First-principles data

When an Al atom (bonded to 2 H at 1.75 to 1.87 Å and 4 O at 1.84 to 1.91 Å; bonded to the added H; 0.3 Å into the amorphous Al2O3 from the interface) at an O vacancy with added 2 H (charge 0; 1.3 Å into the amorphous Al2O3 from the interface) in a stack of Al2O3 on SiO2 (both amorphous) is calculated with r2SCAN ΔSCF on HSE06 geometries (remark: atoms' shifts narrowly missed their lab check; one small model of the interface; the frozen core made Al's shifts 12% off in test molecules), the ΔBE(Al 2p) vs. the interior mean of defect-free amorphous Al2O3 is 0.02 eV.

We ran r2SCAN+rVV10 on zinc blende ZnO doped with 16.7% Ca on the cation sites (stress-free, one quasi-random Zn40Ca8O48 cell) and found that its Zn effective coordination number is 4.0, its average length of bonds to Zn is 1.973 angstrom, its Ca effective coordination number is 4.0, its average length of bonds to Ca is 2.202 angstrom, its O effective coordination number is 3.8 and its average length of bonds to O is 1.994 angstrom.

We ran TASK on O vacancy with 2 added H atoms near the monoclinic HfO2(001)/amorphous SiO2 interface (5.9 Å into the monoclinic HfO2 from interface 1) (remark: one site in one model; a metastable level in HSE06; its depth differs with its charge; the same calculation in HSE06 missed its lab check) and found that its trap energy above the monoclinic HfO2 valence band, +2/+1 transition is 4.91 eV, its trap energy above the monoclinic HfO2 valence band, +1/0 transition is 2.25 eV, its trap energy above the monoclinic HfO2 valence band, 0/-1 transition is 5.19 eV, its trap energy above the monoclinic HfO2 valence band, -1/-2 transition is 4.74 eV and its trap energy above the monoclinic HfO2 valence band, -2/-3 transition is 5.33 eV.

When one impact of a neutral 35 eV Ar atom on Ru(0001) without adsorbates (incident along the normal, aimed at a point 0.1 Å from the highest Ru atom, on a line that passes 0.10 Å from Ru at the top and 1.48 Å from Ru 2.0 Å below the top, slab at 0 K) is calculated with r2SCAN molecular dynamics (remark: one trajectory, not a mean), the kinetic energy retained by the reflected argon is 9.45 eV, the E_f/E_i of the scattered Ar is 27.0 %, the exit angle of the scattered Ar from the surface normal is 12 degrees and the deflection angle of the reflected Ar from its incoming direction is 168 degrees.

When an ordered monolayer of the alcohol C12H26O (R-OH → RO* + H*, R = dodecyl, H* on a surface anion) on bare RuO2(110) is calculated with rev-vdW-DF2 (remark: not checked against measurements; r2SCAN+rVV10's magnetism here may be an artefact; a small difference, which magnifies errors; at one density or more, protons moved, so the layer isn't quite the equation's product; at one density or more, without spin, though the layer may be magnetic), the reaction energy ΔE_r per molecule inserted into the monolayer (from 3.40 to 5.10 molecules/nm², negative if downhill) is -1.9 eV.

We ran r2SCAN on Ar migration by the interstitial mechanism in AuAl2 in Fm-3m (on the way Ar takes a site of Al and pushes that atom out, at the highest saddle for diffusion in three dimensions, Ar next to 2 Au and 4 Al, host Al displaced off the lattice sites) and found that its minimum Ar-Au distance is 2.62 angstrom, its minimum Ar-Al distance is 2.99 angstrom, its distance from Ar to the nearest ideal Al lattice site (vacant) is 1.50 angstrom and its site-to-site distance d for the Ar jump is 2.54 angstrom.

We ran DD-PBE0 on HSE06 geometries on Ca on Al's site next to Ge on Al's site in wurtzite AlN in P63mc (charge -1, spin 1/2, about C1 symmetry, nucleus: N with 3 Al at 1.88 to 1.90 Å and 1 Ge at 2.00 Å, 2.0 Å from the atom with the most spin) (remark: this charge is never the stable one) and found that its ¹⁴N isotropic hyperfine coupling constant is 73.5 MHz, its dipolar hyperfine coupling T of ¹⁴N (A∥ = A_iso + 2T) is 6.25 MHz, its ¹⁴N NQCC is 1.45 MHz and its local spin population from Voronoi analysis is 0.143 electrons.

When gaseous WOCl4(py)⁺ (doublet, cation of: tetrachlorooxo(pyridine)tungsten) is calculated with ωB97X-D3(BJ), the zero-point energy is 2.766 eV.

We ran rev-vdW-DF2 on CH3CH2I(ads) → CH2CH2I(ads) + H(ads) on the Pt(111) surface (remark: further bonds break past the saddle) and found that its C-H bond length in the transition state (breaking bond) is 1.23 angstrom, its magnitude of the TS imaginary frequency with the slab atoms held fixed is 140 cm-1, its net QTAIM charge on the adsorbate in the transition state is 0.38 e and its ZPE(TS) − ZPE(reactant state) is -0.13 eV.

When an O atom (bonded to 1 In and 2 Ga; 3.36 Å from the defect) at an O vacancy (charge +2; the missing O was bonded to 1 In and 2 Ga; nearest metals In at 2.3 Å, Ga at 2.3 Å, Ga at 2.4 Å, In at 2.9 Å and In at 3.4 Å) in amorphous In-Ga-Zn oxide (In:Ga:Zn = 3:2:1) is calculated with r2SCAN (remark: not checked against measurements; a learned potential made the glass; includes a lasting rearrangement of the glass; without the cell's charged background, about 0.2 eV higher per unit of positive charge; with the core hole its sign may differ), the O 1s binding energy shift in the initial-state approximation, relative to the O mean in the pristine film is 0.15 eV and the initial-state oxygen 1s core-electron binding energy minus that of the same atom without the defect is 0.29 eV.

When an O atom (in CHO2; bonded to C, and to In of the surface; one of 2 alike) of the adsorbed product of the step OH* + HCOOH → O2CH* + H2O on hydroxylated (111) surface of bixbyite-type In2O3 with a bridging OH coverage of 3.4 nm⁻² (coverage 0.56 per nm²) is calculated with PBEsol ΔSCF on r2SCAN+rVV10 geometries (remark: not checked against measurements; the product may have lower forms), the O 1s BE shift (reference: O attached to C in HCOOH vapor) is -2.54 eV.

When CH2CH2OH adsorbed on Ir(111) precovered with 3.1 acac per nm² (1.61 nm² cell, acac: acetylacetonate) is calculated with rev-vdW-DF2 (remark: the layer rearranges into a lower form than its reference; the layer has a lower arrangement that the search missed; the search may have missed a lower arrangement of the layer), the smallest bond length between C of the adsorbate and Ir of the surface is 2.11 angstrom, the smallest bond length between O of the adsorbate and Ir of the surface is 2.19 angstrom, the maximum C-H bond length within the adsorbate is 1.11 angstrom, the adsorbate C–C bond length is 1.50 angstrom, the C-O bond length of the adsorbed species is 1.45 angstrom and the O-H bond length of the adsorbed species is 1.00 angstrom.

When a Cl atom (bonded to Ga; one of 3 alike) of intact adsorbed GaCl3 on low-cristobalite SiO2 (101) facet carrying trimethylsilyloxy groups at 2.4/nm² and OH at 2.4/nm² (coverage 0.61 per nm²) is calculated with HSE06 ΔSCF on r2SCAN+rVV10 geometries (remark: its lab check passed, but had no case like this; one of several forms of this termination), the E_B(Cl 2p3/2) (adsorbate-free surface E_vac = 0, calibrated to one experimental line) is 204.22 eV.

When Nb at the Mg position in rock-salt MgO (charge +2, spin 1/2, about D4h symmetry, nucleus: Nb with 6 O at 2.00 to 2.09 Å, part of the defect and with the most spin) is calculated with HSE06 (remark: transition-metal guests' couplings missed their lab check; the orbital term is left out, and may be large), the anisotropic hyperfine constant b of ⁹³Nb (A∥ = a + 2b) is -108 MHz.

We ran HSE06 on the In-Zr pair (In_Hf–Zr_Hf) in monoclinic HfO2 in P21/c, No. 14 (charge +1, spin 1, about C1 symmetry, nucleus: O with 1 Zr at 2.15 Å, 1 In at 2.20 Å and 1 Hf at 2.28 Å, with the most spin) and found that its ¹⁷O isotropic hyperfine coupling constant is -23.3 MHz, its anisotropic part b of the ¹⁷O hyperfine interaction (A∥ = a_iso + 2b) is -61.2 MHz, its ¹⁷O quadrupole coupling constant is -14.0 MHz, its quadrupole asymmetry parameter is 0.17, its local spin population from Voronoi analysis is 0.843 electrons and its s-orbital spin population in the atom's PAW sphere is 0.012 electrons.

When the reaction OH* + tBuOH → OtBu* + H2O (surface group's replacement) on hydroxylated rutile-SnO2(110) carrying 4.7 terminal OH nm⁻² and 4.7 bridging OH nm⁻² (1.29 nm² cell) is calculated with ωB97M-V//r2SCAN+rVV10 (remark: not checked against measurements; sensitive to the slab's thickness), the net reaction energy including product desorption, from separated reactants to separated products is 0.05 eV.

We ran RPBE on rescaled r2SCAN geometries on a self-supporting film (orientation (101), thickness 1.88 nm) of Os2Al3 in I4/mmm, No. 139 (31 atomic layers, both faces Al-terminated and cut 0.59 Å above the next Al layer) (remark: functionals differ widely on its moments) and found that its density of states at the Fermi level is 0.459 states/(eV atom).

We ran RPBE//rev-vdW-DF2 on the reaction WH2Cp2(g) + 20 O3(g) → W(s) + 10 CO2(g) + 6 H2(g) + 20 O2(g) (remark: this method missed its lab check, putting depositions too far uphill) and found that its ΔE_elec of reaction is -70.13 eV, its Gibbs free energy change at 200 °C for gaseous reactants and products each at 1 bar is -80.43 eV, its Gibbs free energy change at 300 °C for gaseous reactants and products each at 1 bar is -82.47 eV and its Gibbs free energy change at 400 °C for gaseous reactants and products each at 1 bar is -84.48 eV.

When a Mo atom (bonded to 6 C) of intact adsorbed Mo(CO)6 on bare, unpassivated (101) surface of the anatase polymorph of TiO2 (coverage 0.86 per nm²) is calculated with r2SCAN+rVV10, the minimum bond distance r_min(Mo–C) is 2.03 angstrom, the maximum Mo–C bond length is 2.07 angstrom and the height above the topmost non-hydrogen atom of the adsorbate-free surface is 3.5 angstrom.

We ran r2SCAN on interstitial W in HfC in Fm-3m and found that its Bader charge on W is 1.11 e, its magnetic moment on the W atom is 0 Bohr magnetons, its trace of the relaxation volume tensor is 29.4 Å^3, its minimum W-C distance is 1.97 angstrom and its minimum W-Hf distance is 2.49 angstrom.

When an As dangling bond with one As, one Ga and one In back-bond near the Al2O3/As-terminated In0.5Ga0.5As(001) interface (1.4 Å into the In0.5Ga0.5As from interface 2, the lower As-terminated (001) face of In0.5Ga0.5As against Al2O3, total charge 0, reaction: As-H → H in one of that atom's back bonds) is calculated with r2SCAN + transition-state theory with a kT/h prefactor (remark: one path at one site in one model; the bonds that change differ from those named; the reactants have a lower arrangement; not checked against measurements), the common logarithm of the forward rate coefficient in s⁻¹, with zero-point correction, at 125 °C is 6.9 and the common logarithm of the forward rate coefficient in s⁻¹, with zero-point correction, at 400 °C is 9.6.

We ran PBE0-D3(BJ)/SMD//B3LYP-D4 on the Ge-Ge bond scission of the Ge model cluster GeH(GeH3)(OH)-GeH3 by F⁻ in the presence of NH4⁺ in water (3 further explicit waters, etchant at 1 mol/L, its parts already together, direct path with no adduct) (remark: this method missed its lab check; no saddle was found, so a constrained structure stands in for it) and found that its free energy of the second transition state (formation of the Ge–O bond) relative to the isolated reactants at 25 °C is 120.1 kJ mol⁻¹.

We ran RPBE//rev-vdW-DF2 on the reaction HCOOH* → HCO* + OH* on Rh(111) precovered with 1.3 hfac per nm² (1.57 nm² cell, hfac: hexafluoroacetylacetonate) (remark: the barrier may be too high, as the path starts above the reactants' lowest state; the clean surface's value is doubtful; the clean surface's cell may differ in width) and found that its transition-state destabilisation relative to the clean surface, both energies referenced to the gas (positive = less stable) is 0.07 eV.

When the Nb-H pair (Nb_Zr–H_i) in baddeleyite (ZrO2) (charge +1, spin 1/2, about C1 symmetry, nucleus: Zr with 7 O at 2.05 to 2.26 Å, 3.54 Å from the atom with the most spin) is calculated with DD-PBE0 on HSE06 geometries, the local spin population from Voronoi analysis is 0.004 electrons.